With rev-vdW-DF2, we obtain for the reaction SiCH3* → CH3* + Si* on Si-terminated IrSi(011) (axes b < a < c) a C-Si separation at the saddle point for the dissociating bond of 2.09 Å, a magnitude of the TS imaginary frequency with the slab atoms held fixed of 199 cm-1, a net charge on the adsorbate at the saddle point (Bader partitioning) of 0.52 e and a zero-point energy contribution to the forward activation barrier of -0.05 eV.